Simulation summary

Task: estimate the r²SCAN with HSE06 band edges result for InGaAs2 (001) covered by Ti3SiC2 (remark: this method failed a lab check: a barrier's change between two contacts on one III–V crystal; this method failed a lab check: a barrier's change between two nitrides or other such compounds on Si or Ge).
Answer: Ec − EF at the interface -0.28 eV and EF − Ev at the interface 0.80 eV

Task: estimate the r²SCAN+rVV10 with HSE06 band edges result for hexagonal Nb3Te4 (10-10) deposited on tetragonal SrAu2O4 (112) (remark: this method failed a lab check: a barrier's change between two metals on one substrate).
Answer: Ec − EF at the interface 1.39 eV and EF − Ev at the interface 1.74 eV

Task: estimate the r²SCAN+rVV10 with HSE06 band edges result for Pm-3m TmAu(111) on P-3m1 CaMg2Sb2(10-11) (remark: this method failed a lab check: a barrier's change between two metals on one substrate; 4f levels left out).
Answer: Ec − EF at the interface 0.39 eV and EF − Ev at the interface 0.78 eV

Q: What does r²SCAN with HSE06 band edges give for AlGaN2 (000-1) covered by Ag3Sb (remark: this method failed its lab check)?
A: The Ec − EF at the interface is 3.22 eV and the EF − Ev at the interface is 0.97 eV.

Q: What does r²SCAN with HSE06 band edges give for ZnO (10-10) covered by ReO3 (remark: this method failed its lab check)?
A: The Ec − EF at the interface is 0.83 eV and the EF − Ev at the interface is 1.67 eV.

Q: What does r²SCAN with HSE06 band edges give for YZn on c-BN(001) (remark: this method failed its lab check)?
A: The Ec − EF at the interface is 3.19 eV and the EF − Ev at the interface is 2.59 eV.

Task: estimate the r²SCAN+rVV10 with HSE06 band edges result for cubic MgAu (110) deposited on trigonal SnS2 (0001) (remark: this method failed a lab check: a barrier's change between two metals on one substrate).
Answer: Ec − EF at the interface 0.38 eV and EF − Ev at the interface 1.91 eV

Task: estimate the r²SCAN+rVV10 with HSE06 band edges result for Co(0001) on MgTiO3(10−14) (ilmenite structure).
Answer: Ec − EF at the interface 1.15 eV

Task: estimate the r²SCAN with HSE06 band edges result for Si (111) covered by ScSi, with segregated Ga (remark: this method failed its lab check).
Answer: Ec − EF at the interface 0.60 eV and EF − Ev at the interface 0.52 eV

Task: estimate the r²SCAN+rVV10 with HSE06 band edges result for the CaWO4 (001)/Rh (111) interface.
Answer: Ec − EF at the interface 1.66 eV

Q: What does r²SCAN with hybrid band edges give for the Si–amorphous B0.9Hf0.1O1.55 interface (remark: a learned potential made the glass; this method failed its lab check)?
A: The conduction-edge offset (insulator relative to the semiconductor) is 2.828 eV and the valence-edge offset (hole barrier) is 5.524 eV.

Q: What does r²SCAN+rVV10 with HSE06 band edges give for tetragonal Ni3P (110) deposited on tetragonal ThOS (001) (remark: this method failed a lab check: a barrier's change between two metals on one substrate)?
A: The Ec − EF at the interface is -0.05 eV and the EF − Ev at the interface is 1.90 eV.